Calculated properties

Q: What does r²SCAN+rVV10 give for anatase TiO₂(101) following replacement of oxygen by bromine on the bare surface, 1.7 O/nm² removed and 2 Br added per O (lateral cell area of 1.16 nm²)?
A: The mean net atomic charge (Bader) before modification, surface Ti that gains 1 added Br neighbors is 2.31 e, the average Bader charge on surface Ti atoms with 1 added Br, after surface modification is 2.27 e, the mean Ti–O back-bond length before modification, for back bonds that stay intact, surface Ti bonded to 1 of the added Br is 1.950 Å and the average length of the unbroken Ti–O back bonds after surface modification, for surface Ti atoms with 1 added Br attached is 1.940 Å.

Task: estimate the r²SCAN+rVV10 result for a restructured bare (010)-oriented beta-Ga₂O₃ surface after exchanging 0.7 × 10¹⁴ O atoms/cm² for 2 F apiece (lateral cell area of 1.37 nm²) (remark: a rebuilt layer, which a real surface needn't reach).
Answer: mean net atomic charge (Bader) before modification, surface Ga that gains 1 added F neighbors 1.94 e, average Bader charge on surface Ga atoms with 1 added F, after surface modification 1.99 e, mean Ga–O back-bond length before modification, for back bonds that stay intact, surface Ga bonded to 1 of the added F 1.948 Å and average length of the unbroken Ga–O back bonds after surface modification, for surface Ga atoms with 1 added F attached 1.916 Å